loss of one H atom from adsorbed CH3NCH2 to the Al/Sc-terminated Al3Sc(111) surface, leaving CH3NCH* and H* | r²SCAN+rVV10//rev-vdW-DF2 (remark: the same calculation in rev-vdW-DF2 missed its lab check) | activation barrier from the adsorbed reactant 0.67 eV | energy of the transition state relative to the gas-phase reactant -1.54 eV